Calculated properties

TiGe3C4 [#156], at the lattice parameters of TiSi3C4
functional: TM
remark: doubtful: the cell isn't fully relaxed
computed lowest direct band-gap energy E_dir: 1.495 eV

Ag2HgSe4 [#88]
functional: HSE12
computed lowest direct band-gap energy E_dir: 1.214 eV
mh* (harmonic average over directions): 0.503 m_0